DFT results

- Li₂RhGa in F4̄3m, cubic, Pd(Rh) center, sublattice concentration 1/8: r²SCAN N(E) within ~0.4 eV of EF 0.326 states/eV per atom
- CrMnSb₂ in Pnnm, orthorhombic: BLYP N(E) within ~0.4 eV of EF 0.676 states/eV per atom, largest single-site spin moment (m_max) 2.807 Bohr magnetons
- Ta₈B₃C in P422, tetragonal: GGA-PBEsol N(E) within ~0.4 eV of EF 0.449 states/eV per atom, Voigt–Reuss–Hill shear modulus 176.9 GPa, E_VRH 435.8 GPa, highest zone-center phonon frequency of the computed cell 579.0 cm⁻¹, Voigt-Reuss-Hill Poisson ratio ν_VRH 0.232, polycrystalline longitudinal sound velocity 5.690 km s⁻¹
- HfTi₂N₃ in I4/mmm, tetragonal, neutral v(Ti) center, 30-atom host supercell: LDA N(E) within ~0.4 eV of EF 0.286 states/eV per atom
- ThTiB₄ in Cmmm, orthorhombic, neutral v(B) center (site 1 of 3), 24-atom host supercell: r²SCAN N(E) within ~0.4 eV of EF 0.356 states/eV per atom
- HfSiO in P4/nmm, tetragonal, N(O) center, sublattice concentration 1/8: GGA-PBEsol N(E) within ~0.4 eV of EF 0.152 states/eV per atom
- NiAl5 in C2/m, Ge substituting for Al (site 1 of 3), under +4.5% of biaxial strain in the (001) plane ({111} on the underlying cubic axes), 3.33% Ge: GGA-PBEsol N(E) within ~0.4 eV of EF 0.400 states/eV per atom
- TaWCo₆ in P6̄m2, hexagonal, (0001) biaxial strain, ε∥ = +0.75%: PBE+SOC N(E) within ~0.4 eV of EF 0.888 states/eV per atom
- Co₂FeSi in Fm3̄m, cubic: revPBE (remark: doubtful) N(E) within ~0.4 eV of EF 0.783 states/eV per atom, spin polarization near the Fermi level -48.71 %
- Nb2WMoSe8 in Pmm2, Br substituting for Se (site 2 of 4), 1 in 16: rev-vdW-DF2 N(E) within ~0.4 eV of EF 0.332 states/eV per atom
- pyrite-type NiS₂, Sn(Ni) center, with 25% tin: r²SCAN N(E) within ~0.4 eV of EF 0.711 states/eV per atom
- V3MoO8 in Immm: LDA N(E) within ~0.4 eV of EF 0.666 states/eV per atom, largest single-site spin moment (m_max) 0.000 Bohr magnetons
- eta-AuSn₄ in Ccce, orthorhombic: AM05 N(E) within ~0.4 eV of EF 0.393 states/eV per atom
- theta-Al₂Cu: LDA N(E) within ~0.4 eV of EF 0.339 states/eV per atom
- TaNbP₂ in Imm2, orthorhombic: GGA-PBEsol N(E) within ~0.4 eV of EF 0.247 states/eV per atom
- Si₂CGe in P3m1, trigonal, B(C) center (site 2 of 2), with 12.5% boron: LAK (remark: doubtful) N(E) within ~0.4 eV of EF 0.066 states/eV per atom
- YRu₃B₂ in P6/mmm, hexagonal, Lu(Y) center, with 16.7% lutetium: r²SCAN N(E) within ~0.4 eV of EF 0.627 states/eV per atom
- Ta in Im-3m, Sn substituting for Ta, 1 in 32: r2SCAN+rVV10 N(E) within ~0.4 eV of EF 1.149 states/eV per atom
- Mg₄AlSb in R3̄m, rhombohedral, neutral v(Mg) center (10-fold site), 24-atom host supercell: GGA-PBEsol (remark: doubtful) N(E) within ~0.4 eV of EF 0.275 states/eV per atom
- Ti₇CN₆ in R3̄m, rhombohedral: r²SCAN N(E) within ~0.4 eV of EF 0.382 states/eV per atom
- Ge₅C in P3m1, trigonal, neutral Hᵢ center, 24-atom host supercell: r²SCAN N(E) within ~0.4 eV of EF 0.141 states/eV per atom
- L10 PdPt, neutral Pt(Pd) center, 32-atom host supercell: GGA-PBE (remark: doubtful) N(E) within ~0.4 eV of EF 1.559 states/eV per atom
- TiIr₂NbO₈ in Cmmm, orthorhombic, N(O) center (next to 2 Ir and 1 Ti), sublattice concentration 1/16: r²SCAN N(E) within ~0.4 eV of EF 0.231 states/eV per atom
- thiospinel CuTi₂S₄, Cl(S) center, with 6.25% chlorine: GGA-PBE (remark: doubtful) N(E) within ~0.4 eV of EF 0.533 states/eV per atom
- TaNb₂CN₂ in Immm, orthorhombic, Hf(Nb) center, with 25% hafnium: r2SCAN+rVV10 N(E) within ~0.4 eV of EF 0.360 states/eV per atom
- W₂MoReSe₇S, isolated sheet: r²SCAN (remark: doubtful: a missing or small moment may come from starting with too little spin, or none) N(E) within ~0.4 eV of EF 0.350 states/eV per atom
- Ru₄Pb₄O₁₃ in I4̄m2, tetragonal: GGA-PBE N(E) within ~0.4 eV of EF 0.542 states/eV per atom
- AgCuMn₂Sb₂ in P4̄m2, tetragonal, Se(Sb) center, sublattice concentration 1/8: PW91 N(E) within ~0.4 eV of EF 0.480 states/eV per atom, spin polarization near the Fermi level -2.64 %, total magnetization of the cell 0.666 Bohr magnetons, largest single-site spin moment (m_max) 3.934 Bohr magnetons
- MoRu₄ in P6̄m2, hexagonal: revPBE N(E) within ~0.4 eV of EF 0.916 states/eV per atom
- TaNb₂C₃ in P3̄m1, trigonal, W(Nb) center, sublattice concentration 1/8: GGA-PBE N(E) within ~0.4 eV of EF 0.347 states/eV per atom
- Li₃Ga₂ in R3̄m, rhombohedral, neutral Ga(Li) center (next to 8 Ga and 6 Li), 35-atom host supercell: GGA-PBEsol N(E) within ~0.4 eV of EF 0.208 states/eV per atom
- niggliite (PtSn), neutral v(Sn) center, 32-atom host supercell: GGA-PBEsol N(E) within ~0.4 eV of EF 0.384 states/eV per atom